According to DFT-HSE06, C₄H₁₄F₆N₈S₂Si (P1̄, #2) has a computed energy gap of 4.33 eV.
At the DFT-HSE06 level, silver metaphosphate (AgPO₃) (Pnma, #62) shows a computed energy gap of 3.63 eV.
At the DFT-HSE06 level, FrCaH₃ (Pm3̄m, #221) shows a computed energy gap of 3.98 eV.
According to DFT-r2SCAN, NiPd9Cu2 (P4/mmm) has a computed energy gap of 0.00 eV.